First-principles data

MnNb2Si6 [C222, #21] (+2% biaxial strain in the (001) plane) was studied in GGA-PBE, where its volume equals 14.2 Å³ per atom. Zr2HfSi3C6 [P31m, #157] (on the lattice of HfTi2Si3C6) was studied in SCAN (remark: doubtful), where its electron effective mass equals 0.25 m₀. Within LDA, Al3As2Sb [P3m1] is found to have a directionally averaged hole effective mass (harmonic mean) of 0.235 m₀, a modulus of rigidity (Hill average) of 38.39 GPa, a Hill-averaged Young's modulus of 96.62 GPa, a single-crystal elastic constant C11 of 124.1 GPa and a single-crystal elastic constant C12 of 40.48 GPa. AuNi7 [P4/mmm, #123] (-1.5% biaxial strain in the (001) plane) was studied in EAM (force field), where its volume equals 11.5 Å³ per atom. Within HSE, ScPb2SbO6 [Fm-3m] is found to have a calculated direct band gap of 4.054 eV. Within GGA-PBE, an isolated sheet of MoTe2 is found to have a density of states within about 0.2 eV of the Fermi energy of 0.231 states/eV per atom. orthorhombic PtSi [Pnma, #62] (-1.2% biaxial strain in the (001) plane) was studied in SevenNet-l3i5 (machine-learned potential), where its E_strain equals 2.080 meV atom⁻¹ and its average in-plane stress (tensile positive) equals -1.838 GPa. Within LDA, AlNi [R-3m, #166] (+1.6% biaxial strain in the (0001) plane, other dimensions held) (remark: without LO-TO splitting) is found to have a maximum zone-center phonon frequency (no LO-TO splitting) of 354 cm⁻¹.